Calculated properties

| Crystal | Functional | Remark | Result |
|---|---|---|---|
| Mg diffusion along the Σ11 (113)[11̄0] symmetric tilt grain boundary in fcc Ir | DFT (PBEsol) | the same calculation in r2SCAN missed its lab check | energy of the substitutional Mg above the most stable state of Mg there 0.00 eV; energy of the pair of substitutional Mg and a vacancy on Ir sites above the most stable state of Mg there 1.12 eV |
| Mg diffusion along the Σ5 (001) twist grain boundary in fcc Cu | RPBE | the same calculation in r2SCAN missed its lab check | energy of the substitutional Mg above the most stable state of Mg there 0.00 eV; energy of the pair of substitutional Mg and a vacancy on Cu sites above the most stable state of Mg there 0.20 eV; energy of the Mg interstitial or interstitialcy above the most stable state of Mg there 0.48 eV |